DFT results

| compound | space group | case | theory | remark | result |
|---|---|---|---|---|---|
| adsorbate-free β-Ga2O3(010) | - | C atom (in C4H12NSi; bonded to 3 H and N; 2.3 Å above the adsorbate-free surface's top heavy atom) of reacted SiMe2(NMe2)2 (split into C4H12NSi (on Ga and O) and C2H6N (on Ga)), adsorption density 0.73 nm⁻² | r2SCAN on r2SCAN+rVV10 geometries | the surface is metastable, as it has a lower form; other products may be lower | ground-state partial charge on C from Bader analysis 0.25 e; q_Bader(C) with the core hole (hole charge included) -0.82 e; core-hole-induced increase in the adsorbate's Bader electron count (overestimates CT) 0.15 |
| monoclinic zirconium dioxide | - | Ir incorporated on the Zr sublattice, overall spin moment 2 μB when the defect charge is +1, 1 μB when it is 0 | HISS | the spin is unsure; such values missed their lab check | photon energy of vertical emission on electron capture at charge +1, if radiative 3.10 eV; vertical optical ionization energy, electron to the conduction band, initial charge state 0 4.98 eV |
| ferroelectric LiNbO3 | R3c | B on Nb's site | DD-RSH-CAM | - | dNN(B–O) at q = +4 1.37 Å; distance of the B atom from the lattice site, charge +4 1.57 Å; dNN(B–O) at q = +3 1.37 Å; distance of the B atom from the lattice site, charge +3 1.55 Å; dNN(B–O) at q = -2 1.38 Å; distance of the B atom from the lattice site, charge -2 1.03 Å |
| attack of two HF molecules in water that cleaves the Al–N bond of Al(OH)2(H2O)-NHAl(OH)2(H2O) (a molecular model of AlN) | - | 1 M pre-complexed etchant, +3 explicit H2O, new metal-ligand bond forms first | ωB97M-V/SMD//B3LYP-D4 | this method missed its lab check; includes the metal's uptake of water; the metal may hold too few waters; forms with a further bridge, which can be much lower, were left out | G(reactant complex) − G(separated reactants) at 25 °C -39.4 kJ mol⁻¹; free energy of the Al–F bond-forming transition state TS1 relative to the isolated reactants at 25 °C -21.2 kJ mol⁻¹; Gibbs free energy at 25 °C of intermediate Int1 (after the metal binds a new ligand other than water, before bond cleavage) referenced to the infinitely separated reactants -80.5 kJ mol⁻¹; Gibbs energy of the Al–F bond-forming transition state (TS2) at 25 °C measured from the reactants at infinite separation -49.2 kJ mol⁻¹ |